| compound | system | theory | result |
|---|---|---|---|
| wurtzite GaN with 8.33% In on the cation sublattice | (0001) film at -3% biaxial strain, one quasi-random Ga44In4N48 cell | r2SCAN+rVV10 | average Z*_Born(Ga) for directions perpendicular to c 2.60 e; mean Z*33 of Ga (3 ∥ c) 2.78 e; average Z*_Born(In) for directions perpendicular to c 2.72 e; mean Z*33 of In (3 ∥ c) 2.86 e; average Z*_Born(N) for directions perpendicular to c -2.61 e; mean Z*33 of N (3 ∥ c) -2.79 e |
| wurtzite GaN with 4.17% Er on the cation sublattice | stress-free, one quasi-random Ga46Er2N48 cell | r2SCAN+rVV10 | average Z*_Born(Ga) for directions perpendicular to c 2.64 e; mean Z*33 of Ga (3 ∥ c) 2.77 e; average Z*_Born(Er) for directions perpendicular to c 2.99 e; mean Z*33 of Er (3 ∥ c) 3.27 e; average Z*_Born(N) for directions perpendicular to c -2.66 e; mean Z*33 of N (3 ∥ c) -2.79 e |
| wurtzite GaN alloyed with Ca and Si at 8.33% and 8.33% of the cation sites, respectively | (0001) film at -2% biaxial strain, one quasi-random Ga40Ca4Si4N48 cell | r2SCAN+rVV10 | average Z*_Born(Ga) for directions perpendicular to c 2.62 e; mean Z*33 of Ga (3 ∥ c) 2.78 e; average Z*_Born(Ca) for directions perpendicular to c 2.20 e; mean Z*33 of Ca (3 ∥ c) 2.26 e; average Z*_Born(Si) for directions perpendicular to c 3.18 e; mean Z*33 of Si (3 ∥ c) 3.29 e |
| wurtzite GaN alloyed with Mg and Hf at 12.5% and 12.5% of the cation sites, respectively | stress-free, one quasi-random Ga36Mg6Hf6N48 cell | r2SCAN+rVV10 | average Z*_Born(Ga) for directions perpendicular to c 2.68 e; mean Z*33 of Ga (3 ∥ c) 2.80 e; average Z*_Born(Hf) for directions perpendicular to c 3.45 e; mean Z*33 of Hf (3 ∥ c) 3.99 e; average Z*_Born(Mg) for directions perpendicular to c 1.87 e; mean Z*33 of Mg (3 ∥ c) 2.04 e |